DFT results

amorphous 1:1:4 indium-gallium-zinc oxide, Zn atom (bonded to 5 O; to 4 O without the defect; 2.46 Å from the defect) at interstitial H (charge -1; as a hydroxyl; nearest metals Zn at 2.5 Å, Zn at 2.5 Å, In at 2.7 Å, Zn at 2.7 Å and Zn at 2.8 Å) / DFT (r2SCAN) (remark: such values missed their lab check; a learned potential made the glass; metals trap two of the electrons, and in HSE06 such forms are almost never as stable as charge +1; includes a lasting rearrangement of the glass) / ⁶⁷Zn quadrupole coupling C_Q (eQV_zz/h): 5.4 MHz / EFG asymmetry parameter η: 0.41
amorphous 1:3:6 indium-gallium-zinc oxide, Zn atom (bonded to 4 O; 3.72 Å from the defect) at an O vacancy holding one H (charge -1; as H on metal; the missing O was bonded to 1 Ga and 3 Zn; nearest metals Zn at 1.5 Å, Ga at 1.7 Å, Zn at 2.0 Å, Zn at 2.3 Å and Ga at 3.5 Å) / HSE06 on r2SCAN geometries (remark: such values missed their lab check; a learned potential made the glass; metals trap two of the electrons, and in HSE06 such forms are almost never as stable as charge +1) / ⁶⁷Zn quadrupole coupling C_Q (eQV_zz/h): 25.8 MHz
amorphous In-Ga-Zn oxide (In:Ga:Zn = 2:3:1), Zn atom (bonded to 4 O at 1.94 to 2.12 Å), defect-free, quenched sample 6 / r2SCAN with semicore states (remark: such values missed their lab check; a learned potential made the glass) / ⁶⁷Zn quadrupole coupling C_Q (eQV_zz/h): 24.2 MHz
Ga-Zn-O in the amorphous phase (Ga:Zn at. ratio 1:5), Zn atom (neighbours O at 1.90, 1.95 and 1.99 Å; nearest metal Zn at 2.82 Å; 2.63 Å from the defect) at interstitial H (charge +1; as a hydroxyl; nearest metals Zn at 2.4 Å, Zn at 2.5 Å, Zn at 2.6 Å, Zn at 2.6 Å and Ga at 2.8 Å) / HSE06 on r2SCAN geometries (remark: such values missed their lab check; a learned potential made the glass) / ⁶⁷Zn quadrupole coupling C_Q (eQV_zz/h): 42.6 MHz / EFG asymmetry parameter η: 0.47